Calculated properties

With HSE12, we obtain for 1T'-TaTe2 (space group C2/m) a density of states within about 0.4 eV of the Fermi level of 0.271 states/eV per atom.